acid hydrolysis of the Si–N bond of SiF₂-NH in the SiF₂NH(SiH₂NH)₂ ring (silicon nitride cluster model) with H₃O⁺ in aqueous solution, 3 further explicit waters, etchant at 1 mol/L, associative path by LC-ωPBE-D3(BJ)/SMD//B3LYP-D4 (remark: this method missed its lab check; in ωB97M-V/SMD it lies below a neighboring minimum, so is no barrier from that side) => relative Gibbs energy of TS2 (hydrogen transfer, 25 °C, separated reactants as zero) 44.8 kJ mol⁻¹, G_rel of the 4th TS (H transfer, 25 °C, zero at separated reactants) 18.6 kJ mol⁻¹, Gibbs energy of the sixth transition state relative to the separated reactants (2 H transfers, 25 °C) -7.1 kJ/mol
bare Ru(0001) versus amorphous Si3N4 with 4.3 NH2 and 4.3 NH per nm², initial uptake of bis(ethylcyclopentadienyl)ruthenium after the inhibitor acetylacetone (enol) (100 Pa; a layer with a one-molecule gap in each cell wherever it stays), precursor at 10 Pa by transition-state theory on rev-vdW-DF2//r2SCAN+rVV10 (no better than guessing on published processes) (remark: this method missed its lab check on sticking probabilities; first steps on ideal surfaces, not a film's selectivity; one patch of a glass that a learned potential made; the slab has a lower form; this approach missed its lab check on selectivity; uptake on Ru(0001) may be too high; uptake on Si3N4 is rough) => log10 of the Ru(0001)/Si₃N₄ uptake rate ratio at 150 °C 23.0, log10 of the Ru(0001)/Si₃N₄ uptake rate ratio at 250 °C 18.6, log10 of the Ru(0001)/Si₃N₄ uptake rate ratio at 350 °C 15.6
α-Al2O3 [R-3c], interstitial Rh, net spin 0 μB at charge -1 and 1 μB at charge -2 by HSE (remark: the same atoms are lower as another defect) => configuration-coordinate difference ΔQ between the q = -1 and q = -2 equilibrium geometries 3.65 amu^½ Å, peak atomic displacement for the -1/-2 charge-state pair 0.26 Å
monoclinic (P21/c) ZrO2 with Sc on 12.5% of the cation sites and F on 6.25% of the anion sites, stress-free, one quasi-random Zr28Sc4O60F4 cell by r2SCAN+rVV10 => mean qB(Sc) 2.14 e, mean qB(Zr) 2.68 e, mean qB(O) -1.34 e, mean qB(F) -0.81 e
B in an interstitial site of the Σ3 (112)[11̄0] symmetric tilt boundary of CsCl-type NiAl, 4.98 solute atoms per nm² by PBEsol + Landauer transport (remark: the same calculation in r2SCAN missed its lab check on pure metals' clean boundaries; may not be converged) => RA_doped − RA_clean 0.322 fΩ m², resistance-area product 0.603 fΩ m², mean electron reflectivity 38.8 %, Landauer conductance per unit area 0.6434 ×10¹⁵ S/m²
hexagonal GaP [No. 186], four-layer cubic inclusion on (0001), both faces together, repeated every 57 Å by HSE06 on r2SCAN geometries (remark: not checked against measurements) => calculated band gap of the perfect crystal 2.179 eV
clean RuAl(110) surface, Cl atom (bonded to Al and 2 Ru of the surface; one of 2 alike) of reacted WCl5 (split into Cl3W (on Al and Ru) and 2 × Cl (on Al and Ru)), coverage 1.00 per nm² by PBEsol ΔSCF on r2SCAN+rVV10 geometries (remark: its lab check passed, but had no case like this; other products may be lower) => Cl 2p3/2 binding energy (referenced to the Fermi level, calibrated to one measured line) 198.99 eV
gas-phase reaction Si(OCH3)3(CH2CH2CH3) + Si(NH2)4 → Si(NH2)(OCH3)2(CH2CH2CH3) + Si(NH2)3(OCH3), second reactant: a molecular model of an amino group; surface modeled: silicon nitride by ωB97X-D3(BJ) => singlet TS entropy with respect to the isolated reactants (step 1 of 2, 298 K, 1 bar) -235.3 J/(mol K), zero-point part of the activation enthalpy with respect to the separated reactants in step 1 of the 2-step singlet mechanism 14.8 kJ mol⁻¹
pre-reaction complex of the gas-phase reaction CH₃C(O)OH + Si(OCH₃)(OSiH₃)₃ → Si(OH)(OSiH₃)₃ + CH₃OC(CH₃)O, singlet; second reactant: a molecular model of a methoxy group; surface modeled: silica by r2SCAN-D4//ωB97X-D3(BJ) (remark: not checked against measurements) => relative enthalpy ΔH at 298 K (isolated reactants taken as zero) -45.7 kJ mol⁻¹
NH(ads) + O(ads) → OH(ads) + N(ads) on Ni/Si-terminated NiSi(111) by RPBE//rev-vdW-DF2 (remark: a much lower path may exist) => transition-state energy relative to the separately adsorbed reactants 1.18 eV
reaction MoCp(CO)2(NO)(g) + 11 N2O(g) → Mo(s) + 7 CO2(g) + 5/2 H2(g) + 23/2 N2(g) by rev-vdW-DF2 (remark: this method missed its lab check, putting depositions too far uphill) => reaction energy without zero-point or thermal corrections -26.77 eV, reaction free energy at 200 °C with each gas at 1 bar -33.58 eV, reaction free energy at 300 °C with each gas at 1 bar -34.80 eV, reaction free energy at 400 °C with each gas at 1 bar -36.05 eV
borosilicate glass with four B to 15 Si (modelled as Si30B8O72), one Ar atom by rev-vdW-DF2 on r2SCAN+rVV10 geometries (remark: not checked against measurements; the glass is a bond-switching model) => median activation energy of permeability for 5 model cells (peak of the lowest-barrier path across the glass, gas-phase reference) 1.04 eV, 5-cell median of the bottleneck energy on the easiest diffusion path through the glass, relative to the most stable site 1.29 eV
reaction HI* + F* → HF* + I* on Ru(0001) precovered with 11.8 O per nm², 1.02 nm² cell by rev-vdW-DF2 (remark: this method missed its lab check on clean surfaces' barriers; the barrier may be too low, as DFT didn't follow the whole path; DFT didn't follow the whole path) => transition-state energy relative to the separately adsorbed reactants 0.63 eV, transition-state energy relative to the separately adsorbed products 1.86 eV
HfO2 [Pca21], Si on Hf's site next to a vacancy of O, in its lowest form at each charge by r²SCAN (remark: not checked against measurements) => relaxation volume for q = +1, EF at the VBM -9.6 Å^3, defect relaxation volume in charge state +1 at EF = E_CBM -7.8 Å^3
PtAl2 [Fm-3m], (111) surface, outer planes as cut: Al/Al/Pt/Al at depths of 0.0/1.7/2.6/3.4 Å by r2SCAN+rVV10//rev-vdW-DF2 (remark: not checked against measurements) => electron work function 4.47 eV
Cu_Ru in a-Ru₇₀Ta₃₀, mean over sites by RPBE on r2SCAN geometries (remark: not checked against measurements; a learned potential made the glass) => substitution energy with bulk Cu and bulk Ru as reference states 0.37 eV
(101) face of alpha-cristobalite SiO₂ carrying 4.9 hydroxyls per square nanometre as single silanols, Cl atom (in Cl3H3MoN2; bonded to Mo; accepting 2 H bonds from O) of the adsorbed product of the step O-MoCl4* + N2H4 → O-MoCl3(NHNH2)* + HCl (earlier: MoCl5 binds at O-H and loses Cl as HCl), coverage 0.61 per nm² by PBEsol ΔSCF on r2SCAN+rVV10 geometries (remark: not checked against measurements; the product may have lower forms) => Cl 2p3/2 BE shift (reference: Cl attached to H in HCl vapor) -3.28 eV
rutile GeO₂ [No. 136], (As_Ge + Va_O) complex, in its lowest form at each charge by r²SCAN (remark: not checked against measurements) => lowest principal value of the defect elastic dipole, q = -1, Fermi energy at the valence-band maximum (expansion positive) 8.4 eV, elastic dipole tensor, middle principal component, q = -1, EF at VBM, positive if the defect expands the lattice 10.9 eV, elastic dipole tensor, max. principal value (q = -1, EF at VBM, > 0 for expansion) 12.4 eV
zinc-blende SiGe [F-43m], vacancy of Si next to interstitial F, an ordered alloy, net spin 1 μB at charge 0 and 2 μB at charge -1 by r²SCAN (remark: the same atoms are lower as another defect; the spin is unsure; such values missed their lab check) => emission linewidth at 0 K for electron capture by the 0 charge state 0.09 eV, FWHM at 0 K of the luminescence from hole capture by a centre of charge -1 0.06 eV
ionizing electron–Te(NCO)₂ collision in the gas phase that yields the Te(NCO) cation, a neutral NCO fragment and 2 free electrons by PBE0-D3(BJ)//ωB97X-D3(BJ) (remark: not checked against measurements) => thermochemical threshold Eth(0 K) 11.16 eV
a-Ta₂O₅ (4.7 OH nm⁻²) with adsorbed Mo(CO)₅ formed from Mo(CO)₆ by release of CO, reaction Mo(CO)5* + H2 → Mo(CO)4(H2)* + CO, 1.27 nm² cell by ωB97M-V//r2SCAN+rVV10 (remark: not checked against measurements; one patch of a glass that a learned potential made; the ligand could probably leave far faster unaided; the reference surface relaxed to a lower form; the saddle may be that of another motion; the slab has a lower form) => transition-state energy relative to the separated reactants 0.69 eV
zinc-blende GaAs, As_Ga defect, net spin 1 μB at charge +1 and 0 μB at charge 0 by r²SCAN (remark: this level is far from its measurements; such values missed their lab check) => emission linewidth at 0 K for electron capture by the +1 charge state 0.11 eV, FWHM at 0 K of the luminescence from hole capture by a centre of charge 0 0.11 eV
amorphous oxide of In and Zn in the atomic ratio 1:3, Zn atom (bonded to 4 O at 1.87 to 2.28 Å), defect-free, quenched sample 4 by r2SCAN with semicore states (remark: such values missed their lab check; a learned potential made the glass) => ⁶⁷Zn quadrupole coupling C_Q (eQV_zz/h) 41.8 MHz
gaseous IrHCp(OH)(CO) by ωB97X-D3(BJ) => electric dipole magnitude 3.99 D
2H-MoS₂, (N_S + Hᵢ) complex, 2H polytype, at the measured lattice, charge 0, atom: S with 3 Mo at 2.40 to 2.42 Å, 3.2 Å from the defect by r²SCAN => ground-state Bader charge of S -0.64 e, S Bader charge variation ΔQ with respect to the perfect lattice -0.01 e
gas-phase reaction TiCp2Me2 + NH3 → TiCp2Me(NH2) + CH4 by transition-state theory on r2SCAN-D4//PBE0-D3(BJ) (remark: not checked against measurements; the barrier from the reactants' complex may be much higher) => log10 k_eff (s⁻¹) per molecule at 100 Pa co-reactant pressure and 200 °C -11.1, log10 k_eff (s⁻¹) per molecule at 100 Pa co-reactant pressure and 300 °C -8.8, log10 k_eff (s⁻¹) per molecule at 100 Pa co-reactant pressure and 400 °C -7.2
OH-covered wurtzite CoO(0001) (5.7 bridging OH/nm²) as a model for the native oxide on Co, reaction [C4H9S]* + Hf(NMe2)4 → NMe2* + [C4H9S]Hf(NMe2)3 (Hf(NMe2)4 = tetrakis(dimethylamido)hafnium) at a full inhibitor layer of butanethiol (bound by BuSH + OH* → C4H9S* + H2O; 5.7 per nm²), less one molecule per cell,, 1.40 nm² cell, gas at 10 Pa by transition-state theory on rev-vdW-DF2//r2SCAN+rVV10 (remark: not checked against measurements; from a constrained structure, not a true saddle; the final products' energy is unknown; this method nearly closes the oxide's gap; with estimated vibrations) => log10 of the site-normalised net rate (s⁻¹) at 150 °C, parallel reactions not considered -60.1, log10 of the site-normalised net rate (s⁻¹) at 250 °C, parallel reactions not considered -49.7, log10 of the site-normalised net rate (s⁻¹) at 350 °C, parallel reactions not considered -42.5
amorphous Si₃N₄ with 4.3×10¹⁴ cm⁻² NH₂ and 4.3×10¹⁴ cm⁻² NH, reaction RuO4 → RuO4* (in which the surface's Si-N bond parts) at a full inhibitor layer of pivalic acid (bound by tBuCOOH + NH2* → C5H9O2* + NH3; 3.4 per nm²), less one molecule per cell,, 1.16 nm² cell by rev-vdW-DF2//r2SCAN+rVV10 (remark: not checked against measurements; from a constrained structure, not a true saddle; its edge-sharing tetrahedra may be unusually reactive; one patch of a glass that a learned potential made; the slab has a lower form) => transition-state energy relative to the separated reactants 5.88 eV, barrier height measured from the adsorbed state 6.47 eV, shift of the transition-state energy by the inhibitor, inhibited less uninhibited surface, each at its best site 5.55 eV
the gas-phase dissociative electron attachment e⁻ + Nb(NtBu)(NEt2)2 → Nb(NEt2)2 + NtBu⁻ by PBE0-D3(BJ)//ωB97X-D3(BJ) (remark: not checked against measurements) => thermochemical threshold Eth(0 K) 4.94 eV
dissociative ionization of gas-phase TiOBr by electron impact to give TiO⁺ + Br + 2e⁻ by CCSD(T)//ωB97X-D3(BJ) (remark: not checked against measurements; some of this molecule's thresholds have a large triples correction) => thermochemical threshold Eth(0 K) 10.87 eV
non-crystalline In–Ga–Zn oxide with [In]:[Ga]:[Zn] = 2:2:1, O atom (bonded to 2 In and 2 Zn at 2.04 to 2.15 Å), defect-free, quenched sample 5 by r²SCAN (remark: such values missed their lab check; a learned potential made the glass) => ¹⁷O QCC (C_Q) 4.06 MHz, ηQ 0.26
gas-phase ion-pair formation e⁻ + Si2H5(NiPr2) → SiH3SiHN(CH(CH3)2)2⁺ + H⁻ + e⁻, parent molecule: (diisopropylamino)disilane by ωB97M-V//ωB97X-D3(BJ) (remark: not checked against measurements) => thermochemical threshold Eth(0 K) 8.61 eV